## Rh3Ta4 [P6/mmm]
r2SCAN meta-GGA results
spectral reflectance R(λ) at 450 nm: 60 %
spectral reflectance R(λ) at 550 nm: 60 %
spectral reflectance R(λ) at 633 nm: 64 %
spectral reflectance R(λ) at 650 nm: 63 %

## V3Si2 [P4/mbm]
r2SCAN meta-GGA results
spectral reflectance R(λ) at 450 nm: 49 %
spectral reflectance R(λ) at 550 nm: 52 %
spectral reflectance R(λ) at 633 nm: 54 %
spectral reflectance R(λ) at 650 nm: 55 %

## AlInMg14 [P4/mmm]
r2SCAN meta-GGA results
spectral reflectance R(λ) at 450 nm: 89 %
spectral reflectance R(λ) at 550 nm: 89 %
spectral reflectance R(λ) at 633 nm: 89 %
spectral reflectance R(λ) at 650 nm: 88 %

## V6CoAu [Pm-3]
r2SCAN meta-GGA results
spectral reflectance R(λ) at 450 nm: 60 %
spectral reflectance R(λ) at 550 nm: 67 %
spectral reflectance R(λ) at 633 nm: 69 %
spectral reflectance R(λ) at 650 nm: 69 %

## InRu2La5 [I4/mcm]
r2SCAN meta-GGA results
spectral reflectance R(λ) at 450 nm: 57 %
spectral reflectance R(λ) at 550 nm: 60 %
spectral reflectance R(λ) at 633 nm: 63 %
spectral reflectance R(λ) at 650 nm: 63 %

## HfPd6Pt [P4/mmm]
r2SCAN meta-GGA results
spectral reflectance R(λ) at 450 nm: 59 %
spectral reflectance R(λ) at 550 nm: 59 %
spectral reflectance R(λ) at 633 nm: 55 %
spectral reflectance R(λ) at 650 nm: 54 %

## Sn4Pd3IrCa2 [P-4m2]
r2SCAN meta-GGA results
spectral reflectance R(λ) at 450 nm: 47 %
spectral reflectance R(λ) at 550 nm: 61 %
spectral reflectance R(λ) at 633 nm: 67 %
spectral reflectance R(λ) at 650 nm: 67 %

## Al2PdLaGe [I4mm]
r2SCAN meta-GGA results
spectral reflectance R(λ) at 450 nm: 53 %
spectral reflectance R(λ) at 550 nm: 54 %
spectral reflectance R(λ) at 633 nm: 55 %
spectral reflectance R(λ) at 650 nm: 55 %

## Al8Ni [I4/mmm]
r2SCAN meta-GGA results
spectral reflectance R(λ) at 450 nm: 75 %
spectral reflectance R(λ) at 550 nm: 76 %
spectral reflectance R(λ) at 633 nm: 79 %
spectral reflectance R(λ) at 650 nm: 80 %

## Rh3SrB2 [P6/mmm]
r2SCAN meta-GGA results
spectral reflectance R(λ) at 450 nm: 38 %
spectral reflectance R(λ) at 550 nm: 48 %
spectral reflectance R(λ) at 633 nm: 52 %
spectral reflectance R(λ) at 650 nm: 53 %

## PdIrTe3 [Cmc21]
r2SCAN meta-GGA results
spectral reflectance R(λ) at 450 nm: 45 %
spectral reflectance R(λ) at 550 nm: 44 %
spectral reflectance R(λ) at 633 nm: 46 %
spectral reflectance R(λ) at 650 nm: 47 %

## Ga3Zn4AgLa2 [P-4m2]
r2SCAN meta-GGA results
spectral reflectance R(λ) at 450 nm: 53 %
spectral reflectance R(λ) at 550 nm: 56 %
spectral reflectance R(λ) at 633 nm: 54 %
spectral reflectance R(λ) at 650 nm: 54 %

## Rh3MnGe2 [P6_3/mmc]
r2SCAN meta-GGA results
spectral reflectance R(λ) at 450 nm: 47 %
spectral reflectance R(λ) at 550 nm: 52 %
spectral reflectance R(λ) at 633 nm: 56 %
spectral reflectance R(λ) at 650 nm: 57 %

## Au4MgBa2Si3 [P-4m2]
r2SCAN meta-GGA results
spectral reflectance R(λ) at 450 nm: 49 %
spectral reflectance R(λ) at 550 nm: 56 %
spectral reflectance R(λ) at 633 nm: 53 %
spectral reflectance R(λ) at 650 nm: 52 %

## Ir3VHf4 [I4/mmm]
r2SCAN meta-GGA results
spectral reflectance R(λ) at 450 nm: 54 %
spectral reflectance R(λ) at 550 nm: 54 %
spectral reflectance R(λ) at 633 nm: 52 %
spectral reflectance R(λ) at 650 nm: 52 %

## PtDyGe2 [Immm]
r2SCAN meta-GGA results
spectral reflectance R(λ) at 450 nm: 47 %
spectral reflectance R(λ) at 550 nm: 47 %
spectral reflectance R(λ) at 633 nm: 50 %
spectral reflectance R(λ) at 650 nm: 50 %

## AlNi8Y3 [R3m]
r2SCAN meta-GGA results
spectral reflectance R(λ) at 450 nm: 51 %
spectral reflectance R(λ) at 550 nm: 55 %
spectral reflectance R(λ) at 633 nm: 59 %
spectral reflectance R(λ) at 650 nm: 59 %

## ScTiRu2 [Fm-3m]
r2SCAN meta-GGA results
spectral reflectance R(λ) at 450 nm: 52 %
spectral reflectance R(λ) at 550 nm: 52 %
spectral reflectance R(λ) at 633 nm: 55 %
spectral reflectance R(λ) at 650 nm: 55 %

## Pd8Sb3 [R-3c]
r2SCAN meta-GGA results
spectral reflectance R(λ) at 450 nm: 48 %
spectral reflectance R(λ) at 550 nm: 57 %
spectral reflectance R(λ) at 633 nm: 59 %
spectral reflectance R(λ) at 650 nm: 60 %

## YHf5N6 [C2/m]
r2SCAN meta-GGA results
spectral reflectance R(λ) at 450 nm: 80 %
spectral reflectance R(λ) at 550 nm: 93 %
spectral reflectance R(λ) at 633 nm: 95 %
spectral reflectance R(λ) at 650 nm: 95 %

## SnZr3N2 [P6_3/mmc]
r2SCAN meta-GGA results
spectral reflectance R(λ) at 450 nm: 56 %
spectral reflectance R(λ) at 550 nm: 63 %
spectral reflectance R(λ) at 633 nm: 64 %
spectral reflectance R(λ) at 650 nm: 63 %

## InAg6Sb [P-6m2]
r2SCAN meta-GGA results
spectral reflectance R(λ) at 450 nm: 66 %
spectral reflectance R(λ) at 550 nm: 67 %
spectral reflectance R(λ) at 633 nm: 77 %
spectral reflectance R(λ) at 650 nm: 76 %

## Cu2ZrHf3 [P4mm]
r2SCAN meta-GGA results
spectral reflectance R(λ) at 450 nm: 57 %
spectral reflectance R(λ) at 550 nm: 52 %
spectral reflectance R(λ) at 633 nm: 53 %
spectral reflectance R(λ) at 650 nm: 54 %

## Mg5Ca4Sr [P4/mmm]
r2SCAN meta-GGA results
spectral reflectance R(λ) at 450 nm: 59 %
spectral reflectance R(λ) at 550 nm: 60 %
spectral reflectance R(λ) at 633 nm: 57 %
spectral reflectance R(λ) at 650 nm: 57 %

## Hf3Ir7Si4 [C2/m]
r2SCAN meta-GGA results
spectral reflectance R(λ) at 450 nm: 47 %
spectral reflectance R(λ) at 550 nm: 49 %
spectral reflectance R(λ) at 633 nm: 49 %
spectral reflectance R(λ) at 650 nm: 49 %

## Ag4Au [C2/m]
r2SCAN meta-GGA results
spectral reflectance R(λ) at 450 nm: 79 %
spectral reflectance R(λ) at 550 nm: 94 %
spectral reflectance R(λ) at 633 nm: 95 %
spectral reflectance R(λ) at 650 nm: 95 %

## Y2Al [I4/mmm]
r2SCAN meta-GGA results
spectral reflectance R(λ) at 450 nm: 48 %
spectral reflectance R(λ) at 550 nm: 52 %
spectral reflectance R(λ) at 633 nm: 55 %
spectral reflectance R(λ) at 650 nm: 55 %

## Au2GeSb [Pmmn]
r2SCAN meta-GGA results
spectral reflectance R(λ) at 450 nm: 68 %
spectral reflectance R(λ) at 550 nm: 74 %
spectral reflectance R(λ) at 633 nm: 75 %
spectral reflectance R(λ) at 650 nm: 75 %

## Pt6RuNb2 [C2/m]
r2SCAN meta-GGA results
spectral reflectance R(λ) at 450 nm: 63 %
spectral reflectance R(λ) at 550 nm: 60 %
spectral reflectance R(λ) at 633 nm: 60 %
spectral reflectance R(λ) at 650 nm: 61 %

## GaRu2Y3 [P4/mmm]
r2SCAN meta-GGA results
spectral reflectance R(λ) at 450 nm: 45 %
spectral reflectance R(λ) at 550 nm: 44 %
spectral reflectance R(λ) at 633 nm: 53 %
spectral reflectance R(λ) at 650 nm: 54 %

## Ti4CuC2 [Cmcm]
r2SCAN meta-GGA results
spectral reflectance R(λ) at 450 nm: 43 %
spectral reflectance R(λ) at 550 nm: 42 %
spectral reflectance R(λ) at 633 nm: 44 %
spectral reflectance R(λ) at 650 nm: 45 %

## Al3In4MgSr2 [P-4m2]
r2SCAN meta-GGA results
spectral reflectance R(λ) at 450 nm: 63 %
spectral reflectance R(λ) at 550 nm: 60 %
spectral reflectance R(λ) at 633 nm: 61 %
spectral reflectance R(λ) at 650 nm: 60 %